With AM05, we obtain for orthorhombic Cu₂ZnGeSTe₃ (Amm2) a density of states within about 0.4 eV of the Fermi energy of 0.361 states/eV per atom.

Calculations on monoclinic PdNb₂S₆ (C2/m) (+1% strain applied along the [010] axis) with r2SCAN+D3(BJ) yield a calculated band gap of 0.00 eV.

With r²SCAN, we obtain for tetragonal HfFe₄Al₈ (I4/mmm) a density of states within about 0.4 eV of the Fermi energy of 0.433 states/eV per atom, a spin polarization P close to the Fermi level of -23.22 % and a maximum local spin moment of 1.847 Bohr magnetons.

Calculations on HfTi5Sn4 (P4/m) (+0.75% biaxial strain in the (001) plane) with GGA-PBEsol yield a density of states within about 0.2 eV of the Fermi energy of 0.919 states/eV per atom, a strain energy of 1.304 meV atom⁻¹ and a mean biaxial stress (tension positive) of 1.651 GPa.

With r²SCAN, we obtain for monoclinic La₄SbAs₂Te (P2/m) a cell volume per atom of 32.1 A^3/atom.

With PBEsol+DMFT, we obtain for rhombohedral MnTiCl₆ (R3̄) (under +1.12% shear between [112̄0] and [0001]) a largest long-lived d-shell local moment in the paramagnetic state of 4.849 Bohr magnetons and a max. d-shell μ_inst of 4.865 Bohr magnetons.

With SevenNet-l3i5 (machine-learned potential), we obtain for cubic tin disulfide (Fd3̄m) a cell volume per atom of 24.4 A^3/atom.

With GGA-PBEsol, we obtain for orthorhombic ordered Fe₇Al₀.₅Ga₀.₅ (Cmmm) a cell volume per atom of 11.2 A^3/atom.